Simulation summary

Tin at the bismuth position (site 6 of 8) in Bi8Se3Te (space group P3m1, trigonal) (1 out of 32) was studied in r2SCAN+D3(BJ)-ATM, where its density of electronic states g(E) within roughly 0.4 eV on either side of the Fermi level equals 0.420 states/eV per atom.

Within PBE+D3(BJ), Sb substituting for Se (site 1 of 3) in Ge2SSe3 (space group P3m1) (1 in 12) is found to have a density of electronic states g(E) within roughly 0.4 eV on either side of the Fermi level of 0.343 states/eV per atom.

Within PW91, CNNbW (space group Pmm2, orthorhombic) is found to have a density of electronic states g(E) within roughly 0.4 eV on either side of the Fermi level of 0.128 states/eV per atom.

Bismuth at the molybdenum position in MoS2Te2Ti (space group P-6m2, hexagonal) (Bi doping level: 25%) was studied in LDA, where its density of electronic states g(E) within roughly 0.4 eV on either side of the Fermi level equals 0.620 states/eV per atom.